First-principles data

an extra Sb atom in phosphosilicate glass with one P to eight Si, charge +3, mean over cells' lowest sites by r2SCAN meta-GGA (remark: this method missed its lab check; the glass is a bond-switching model) -> distance from Sb to its nearest atom 1.94 Å